Simulation summary

compound	case	functional	remark	charge state stable throughout the band gap of amorphous InGaZnO4 [e]
W on Ga's site near the interface of amorphous Al2O3 on amorphous InGaZnO4	6.7 Å into the amorphous InGaZnO4 from interface 1	DFT-r2SCAN	one site in one model; shallow levels aren't counted; includes a wider rearrangement of the stack	3
near-interface oxygen vacancy in a-HfO2/a-InGaZnO4	interface 1, depth 4.3 Å into a-HfO2, 3 hafnium neighbors	TASK	one site in one model; shallow levels aren't counted; a nearby site is lower; a lower state of another sort isn't counted; includes a wider rearrangement of the stack; a lower structure may be missing	2
W on Ga's site with added H near the interface of amorphous SiO2 on amorphous InGaZnO4	2.7 Å into the amorphous InGaZnO4 from interface 1	DFT-r2SCAN	one site in one model; shallow levels aren't counted; the passivant doesn't stay bonded at the defect; includes a wider rearrangement of the stack; its depth differs with its charge	4